DFT results

Task: estimate the PBEsol result for atomic P_ads on the (111) face of Cu (space group Fm-3m) (unreconstructed vicinal (557) surface with A-type steps (close-packed, square microfacet), terrace width 12.4 Å, one P per 7.6 Å of step length, P in the hcp hollow site at the terrace center, bound to 3 terrace Cu atoms) (remark: converged only to about 0.04 eV).
Answer: change in the work function from the clean surface's 0.14 eV